Simulation summary

Ba2Si5N8 (space group Pmn21), (100) surface, ending in half a plane of Si2N4 over Ba2Si3N4, from the bulk band edges / r²SCAN / EA: 1.87 eV
Ba₂BiAlS₅ (space group Cmc2₁), (010) surface plane, top layer S, then Bi, from the bulk band edges / r2SCAN+rVV10 / EA: 3.25 eV